[PET-MAD-S 1.6 (machine-learned potential)] Cs2HfClBr5 (space group I4mm): lowest optical-branch frequency at the BZ center (negative for an imaginary mode) = 24.68 1/cm
[r2SCAN+rVV10] Ba3V2O3S4 (space group P63): theoretical E_g = 0.00 eV
[PBEsol] antiperovskite Fe3CuN: average volume per atom = 10.1 A^3/atom
[HSE06] ordered PdSi2.5Ge0.5P2 (space group P1, No. 1), uniaxially strained by -4.5% along [010]: maximum distance from Si to its first-shell neighbors = 2.457 Å, mean transverse strain ε_trans = 1.314 %
[PBEsol] Y2Zn2Pb (space group P4/mbm, No. 127): elastic tensor component C44 = 51.41 GPa, Poisson's ratio (Hill) = 0.254, polycrystalline longitudinal sound velocity = 4.029 km s⁻¹, S-wave velocity of the polycrystalline material = 2.313 km s⁻¹, Θ_D (elastic) = 271.0 K
[r2SCAN] CuZr (space group Pm-3m) (remark: without LO-TO splitting): maximum zone-center phonon frequency (no LO-TO splitting) = 155 1/cm
[PET-OMat-S (machine-learned potential)] TiNbSb (space group Pnma, No. 62): heat of formation = -0.32 eV atom⁻¹
[LDA] W2Si3C5 (space group Imm2, No. 44), uniaxially strained by +1.5% along [010]: theoretical E_g = 0.00 eV